Calculated properties

We ran HSEsol on the (110) surface of ZnTe (space group F-43m) (6.6 Å film) and found that its electron affinity χ is 3.46 eV. As measured, ZnTe (cubic, F-43m) has an electron affinity of 3.5 eV.

We ran rVV10 on the (100) Hf3Ge2 surface (space group #127) (7.1 Å film) and found that its E_vac − E_F is 4.14 eV.

We ran DFT-LDA on the (010) surface of Be2CdZnTe3Se (space group Cm) (8.2 Å film) and found that its theoretical minimum direct energy gap is 2.181 eV.

When the (010) surface of HfTiS4 (space group Pc) (18.6 Å film) is calculated with r²SCAN, the avg. NN distance r_NN is 2.406 Å, the distance between the top and bottom atomic planes of the slab is 18.27 Å and the minimum interatomic distance is 2.294 Å.

When the (0001) rhombohedral bismuth surface (space group #166) (15.5 Å film) is calculated with GGA-PBEsol (remark: doubtful), the D(E) averaged from about 0.2 eV below to about 0.2 eV above E_F is 0.135 states/eV per atom.

When a (001) slab of altaite (lead telluride) (9.7 Å film) is calculated with HSE, the theoretical minimum direct energy gap is 1.200 eV. Experiment gives bulk PbTe (rocksalt, Fm-3m) a smallest direct gap of 0.32 eV (300 K).

We ran PBE+D3(BJ) on a neutral W-on-Cr antisite in CrWS2Se2 (space group #156) (24-atom cell, from the pure elements) and found that its E_form is -0.28 eV.

We ran GGA-PBE on a neutral N vacancy (next to 2 Nb and 4 Ta) in TaNbN2 (space group Pmma) (32-atom cell) and found that its mean outward relaxation of the nearest neighbours around the defect is -0.010 Å and its maximum host-atom displacement is 0.045 Å.

When a (100) slab of dimanganese antimonide (Mn2Sb) (space group #129) (3.9 Å film) is calculated with DFT-LDA (remark: not the ground state), the D(E) averaged from about 0.2 eV below to about 0.2 eV above E_F is 0.967 states/eV per atom, the electron spin polarization in an energy window around E_F is -44.38 % and the maximum local spin moment is 3.322 Bohr magnetons.

We ran DFT-LDA on the (11-20) ordered InAs0.5Sb0.5 surface (space group #156) (6.7 Å film) and found that its electron affinity χ is 4.39 eV.

We ran RPBE on Co3Ti2HfGe2Si (space group #6) and found that its D(E) averaged from about 0.4 eV below to about 0.4 eV above E_F is 0.721 states/eV per atom.

We ran HSE on the (11-20) surface of TiSiC2 (space group P3m1) (6.4 Å film) and found that its theoretical minimum direct energy gap is 1.727 eV.

We ran PET-OMat-S (machine-learned potential) on ordered Sn0.75Ge0.25 (space group #156) and found that its ΔE_f is 0.04 eV per atom.

When Co4NbTi (space group #216) is calculated with GGA-PBE, the cell parameter a is 6.678 Å.

When a neutral Si-on-Zn antisite in ilmenite-type ZnSiO3 (space group R-3) (40-atom cell, from the pure elements) is calculated with r²SCAN, the E_form is 3.18 eV.

When the neutral Si vacancy (site 4 of 4) in ordered Si0.5Ge0.5 (space group #1) (32-atom cell, Ge-rich) is calculated with r²SCAN (remark: doubtful: it includes the strain energy of another functional's geometry), the E_form is 3.42 eV.

When the (110) B11 AgZr surface (space group #129) (9.7 Å film) is calculated with PET-MAD-S 1.6 (machine-learned potential), the surface energy γ is 1.67 J/m2.

When N replacing C (site 2 of 3) in Ta4ZrC5 (space group #166) (1 in 20) is calculated with GGA-PBEsol, the D(E) averaged from about 0.4 eV below to about 0.4 eV above E_F is 0.291 states/eV per atom.

We ran GGA-PBEsol on the (110) B2 CoBe surface (5.5 Å film) and found that its net magnetization is 0.37 μB/atom.

When CuYAsP (space group #129) is calculated with GGA-PBEsol, the D(E) averaged from about 0.2 eV below to about 0.2 eV above E_F is 0.172 states/eV per atom.

When Sn replacing Cd in Zn2CdO3 (space group #156) (1 in 4) is calculated with PET-OMAD-S (machine-learned potential), the energy of substitution is -0.49 eV.

When the (11-20) surface of TiWTaC3 (space group P3m1) (7.7 Å film) is calculated with GGA-PBEsol, the D(E) averaged from about 0.2 eV below to about 0.2 eV above E_F is 0.500 states/eV per atom.

When a 2D sheet of β-indium monoselenide (space group #194) (3 layers) is calculated with PET-OMat-S+D3(BJ) (machine-learned potential), the cleavage energy is 0.31 J/m2.

When a neutral H vacancy (next to 2 Ga) in AlGaH6 (space group Imma) (32-atom cell, from the pure elements) is calculated with DFT-LDA, the E_form is 0.83 eV.

When SnSi3CGe3 (space group #8) is calculated with GGA-PBEsol, the cell volume per atom is 19.7 Å³ per atom.

We ran MACE-MPA-0 (machine-learned potential) on In2Sc3YP5N (space group #12) and found that its bulk modulus B is 82 GPa.

When ordered TiS0.5Se1.5 (space group #156) is calculated with GGA-PBE, the D(E) averaged from about 0.4 eV below to about 0.4 eV above E_F is 0.411 states/eV per atom.

When a sheet of In3GaSe4 (space group Cm) (2 layers) is calculated with PBE+D3(BJ) (remark: doubtful), the electron affinity χ is 4.44 eV.

We ran SCAN on HfSeTe (space group #156) and found that its density of states at the Fermi level is 0.153 states/eV per atom and its avg. Fermi velocity v_F is 3.336 10⁵ m/s.

We ran HSE on a (100) slab of sodium orthovanadate (Na3VO4) (space group #121) (12.5 Å film) and found that its electron affinity χ is 2.58 eV.

When a sheet of Bi2Sb2S3Te3 (space group C2/m) (2 layers) is calculated with optB88-vdW, the valence band maximum below the vacuum level is 5.59 eV.

When a 2D sheet of 3R-gallium selenide (2 layers) is calculated with PBE+D3(BJ), the cleavage energy is 0.31 J/m2.